DFT results

Compound  Case  Theory  Result
Rh in place of one Ir atom 3.5 Å below the Si-terminated IrSi(011) surface  axes b < a < c  rev-vdW-DF2  Rh height above the topmost atoms of the clean surface -3.51 Å; off-centre displacement of the rhodium atom 0.02 Å; closest rhodium–silicon contact distance 2.38 Å; closest rhodium–iridium contact distance 2.82 Å; AIM atomic charge q_Rh -0.74 e; maximum displacement of the host atoms 0.04 Å
Rh_Si defect 0.6 Å beneath the Co/Si-terminated (100) surface of CoSi  -  rev-vdW-DF2  Rh height above the topmost atoms of the clean surface -0.64 Å; off-centre displacement of the rhodium atom 0.05 Å; closest rhodium–cobalt contact distance 2.36 Å; closest rhodium–silicon contact distance 2.59 Å; AIM atomic charge q_Rh -0.35 e; maximum displacement of the host atoms 0.16 Å